compound; space group; functional; lowest optical phonon at the zone centre (negative if imaginary) [cm⁻¹]
YAuCu; No. 107; PET-OMAD-S (machine-learned potential); 98.02